Crystal & Space group & Case & Functional & Remark & Highest optical phonon frequency at Γ [1/cm] \\
\hline
intermetallic Cu$_{5}$Ga & Cmmm, No. 65 & (001) biaxial strain, ε = +2% & GGA-PBEsol & without LO-TO splitting & 239 \\